Simulation summary

Calculations on As4 Se1 Sn5 (C2/m) with r2SCAN yield a Sn–As nearest-neighbor distance of 2.86 angstrom and a Sn–Se nearest-neighbor distance of 2.96 angstrom.

Calculations on Al1 Fe1 Mn1 Pt1 (F-43m) with r2SCAN yield a volume of 14 Å³/atom.

Calculations on B2 Ca1 O6 Ti1 (R-3) with r2SCAN yield a titanium 3d occupation number per atom of 1.9, a centroid of the occupied Ti 3d PDOS (E_VBM = 0) of -3.39 eV, a boron 2p occupation number per atom of 1.0, a centroid of the occupied B 2p PDOS (E_VBM = 0) of -4.32 eV, an oxygen 2p occupation number per atom of 5.0 and a centroid of the occupied O 2p PDOS (E_VBM = 0) of -2.57 eV.

Calculations on RaPb2Se3 (Immm) with r²SCAN with spin–orbit coupling yield a spin-splitting energy ΔE (VB) of 0.00 meV, a valence-band spin-splitting constant of 0.00 eV Å, a magnitude of the conduction-band spin splitting of 0.00 meV and a SOC-induced spin-splitting parameter α (conduction band) of 0.00 eV Å.